Calculated properties

r2SCAN with HSE06 band edges predicts that As-site Si (Si_As) in alpha-AsBiO4 (remark: further charges may be stable) has a unpaired electrons (charge 0) of 1 and a unpaired electrons (charge -1) of 0.00.

DFT-r2SCAN gives CuP2(001) (P21/c) (CuP-terminated, with P beneath) an outer atoms move out from slab middle (Cu) of -0.54 Å and an outer atoms move out from slab middle (P) of 0.11 Å.

r2SCAN+rVV10 predicts that NaGa2UBr8 (P2/m) has a formation energy of -1.2 eV per atom.

DFT-r2SCAN predicts that In2MgN2(0001) (R-3m) (In-terminated, with N beneath) has a work function of 4.6 eV.

DFT-r2SCAN predicts that the (211) surface of Nb6MnRh (Pm-3) (ending in 2 Nb over Nb2MnRh) has an outer atoms move out from slab middle (Nb) of -0.25 Å.

DFT-r2SCAN predicts that wurtz-stannite Cu2MgS4Si has a nearest neighbours (Si–S) of 2.14 Å, a nearest neighbours (Cu–S) of 2.29 Å and a nearest neighbours (Mg–S) of 2.44 Å.

r2SCAN+rVV10 gives PrTe2Tl(0001) (R-3m) (terminated by a half-occupied layer of Tl, with Te beneath) (remark: 4f levels left out) a tensile surface stress averaged over directions of 0.2 N/m.

r2SCAN with HSE06 band edges predicts that O-site N (N_O) in Cd2H2O6S (C2/c) (Wyckoff site 8f, x = 0.11, y = 0.42, z = 0.41) has an emission width at 300 K (hole capture at charge -1) of 0.67 eV.

r2SCAN with HSE06 band edges gives Zn-site Al (Al_Zn) in CaP2SrZn (Cmc21) (growth conditions giving the lowest defect formation energy) a formation energy with Fermi level at valence band top (charge +1) of -0.17 eV and a formation energy with Fermi level at valence band top (charge 0) of 0.81 eV.

DFT-r2SCAN gives CrB-type GaLa(110) (La-terminated, with Ga beneath) an outer atoms move out from slab middle (La) of -0.34 Å.

DFT-HSE06 predicts that AsBe2P3Sn2(11-1) (C2) (P-terminated, with BeSn beneath, from the bulk band edges) has an ionization potential of 5.5 eV.

DFT-r2SCAN predicts that SeZr3(110) (P42/n) (Zr-terminated, with Zr and ZrSe beneath) has a work function of 3.0 eV.

DFT-HSE06 gives a complex of Si-site Al and a missing C atom (Al_Si–v_C) in 4H-CSi a binding energy (positive if they attract) (Fermi level at the valence band's top) of 1.47 eV, a binding energy (positive if they attract) (Fermi level at mid-gap) of 1.63 eV, a binding energy (positive if they attract) (Fermi level at the conduction band's bottom) of -0.10 eV and a binding energy (positive if they attract) (between neutral defects) of 2.89 eV.

DFT-HSE06 predicts that a (010)-oriented surface of liberite (BeLi2O4Si) (O-terminated, with LiBe, O and O beneath, from the bulk band edges) has an electron affinity of -0.1 eV.

r2SCAN+rVV10 gives C5H10CuO6(100) (P21) (terminated by H (out of CuH2), with O (out of CO), H (out of HO), O (out of HO), HO, C (out of CO), O, H, CuH (out of CuH2) and H beneath) a moment within spheres of topmost atoms (Cu) of 0.67 μB.

r2SCAN with HSE06 band edges gives a missing Mg atom (v_Mg) in ordered Mg0.5Cd0.5O (R3m) a unpaired electrons (charge +2) of 2, a unpaired electrons (charge +1) of 1, a unpaired electrons (charge 0) of 0.00, a unpaired electrons (charge -1) of 1 and a unpaired electrons (charge -2) of 0.00.

DFT-HSE06 predicts that Sm(NH2SO3)3·2H2O (P-1) (remark: 4f levels left out) has a computed layer band gap of 7.02 eV.

DFT-r2SCAN gives skutterudite CeP12Ru4(110) (terminated by a half-occupied layer of P, with P beneath, from the bulk band edges) an electron affinity of 4.9 eV.

r2SCAN+rVV10 with HSE06 band edges predicts that Tl on Lu's site in TlLuTe2 (R-3m) (in the growth that favours it most) (remark: further charges may be stable; Its formation energy is below zero at every Fermi level, so either the crystal takes up this defect in bulk, or a competing phase that would limit it isn't listed) has a formation energy with Fermi level in mid gap of -1.14 eV.

r2SCAN+rVV10 with HSE06 band edges gives Cd vacancy in Cd4TeSe3 (R3m) (site 3a at 0 0 0) (remark: further charges may be stable) a unpaired electrons (charge -1) of 1 and a unpaired electrons (charge -2) of 0.00.

DFT-r2SCAN predicts that the (130) surface of Ti4ZnN2 (Cmcm) (ending in Zn over 3 Ti) has a tensile surface stress averaged over directions of 2.8 N/m.

DFT-r2SCAN predicts that GaMg3Pd4(101) (I4/mmm) (Mg-terminated, with Pd and Mg beneath) has a work function of 3.6 eV.

PBE0 gives a complex of Si-site B and Si-site Ga (B_Si–Ga_Si) in low quartz (O2Si) a transition level above valence band (-1/-2) of 4.04 eV.

r2SCAN with HSE06 band edges predicts that Li-site Mg (Mg_Li) in Li2O2Pd (Immm) (remark: further charges may be stable) has an emission width at 300 K (hole capture at charge 0) of 0.58 eV.